Simulation summary

crystal  space group  system  theory  remark  result
2H-TaSe2  -  [1-100], [0001] shear strain component = +2.25%  rVV10  -  lowest q = 0 optical phonon frequency ν_opt (minus sign if imaginary) 15.55 cm^-1
ZnPbSn2P3Sb  P1, No. 1  +1% equibiaxial strain in (100)  r2SCAN meta-GGA  without LO-TO splitting  highest Γ-point phonon frequency 329 cm^-1